DFT results

crystal  case  method  remark  result
amorphous In-Ga-Zn oxide (In:Ga:Zn = 1:4:1)  Zn atom (bonded to 4 O; to 5 O without the defect; 2.89 Å from the defect) at interstitial H (charge -1; as a hydroxyl; nearest metals Ga at 2.5 Å, Ga at 2.5 Å, Ga at 2.7 Å, Ga at 2.9 Å and Zn at 2.9 Å)  LAK on r²SCAN geometries  such values missed their lab check; a learned potential made the glass; metals trap two of the electrons, and in HSE06 such forms are almost never as stable as charge +1; includes a lasting rearrangement of the glass  C_Q(⁶⁷Zn) -17.0 MHz
amorphous In-Ga-Zn-O (In:Ga:Zn = 1:1:4)  Zn atom (with a share of the trapped electrons; neighbours O at 1.95, 2.00 and 2.09 Å; nearest metal Zn at 2.59 Å; 4.69 Å from the defect) at interstitial H (charge -1; as a hydroxyl; nearest metals Zn at 2.3 Å, Zn at 2.5 Å, Zn at 2.5 Å, Zn at 2.6 Å and Ga at 2.9 Å)  HSE06 on r²SCAN geometries  such values missed their lab check; a learned potential made the glass; it may ionize in a larger cell; metals trap two of the electrons, and in HSE06 such forms are almost never as stable as charge +1; includes a lasting rearrangement of the glass  C_Q(⁶⁷Zn) 21.0 MHz; EFG tensor asymmetry 0.73
gallium zinc oxide (amorphous, 2 Ga per 1 Zn)  Zn atom (bonded to 5 O; 2.66 Å from the defect) at interstitial H (charge -1; as a hydroxyl; nearest metals Ga at 2.4 Å, Zn at 2.7 Å, Ga at 2.7 Å, Ga at 3.0 Å and Zn at 3.1 Å)  LAK on r²SCAN geometries  such values missed their lab check; a learned potential made the glass; metals trap two of the electrons  C_Q(⁶⁷Zn) -23.7 MHz
indium zinc oxide (amorphous, 1 In per 2 Zn)  Zn atom (with a share of the trapped electrons; neighbours O at 1.95, 1.96 and 2.01 Å; nearest metal In at 2.65 Å; 2.09 Å from the defect) at an O vacancy (charge 0; the missing O was bonded to 2 In and 2 Zn; nearest metals In at 1.7 Å, Zn at 2.1 Å, Zn at 2.4 Å, In at 2.6 Å and Zn at 3.2 Å)  r2SCAN  such values missed their lab check; a learned potential made the glass; it may ionize in a larger cell  C_Q(⁶⁷Zn) -13.9 MHz; EFG tensor asymmetry 0.25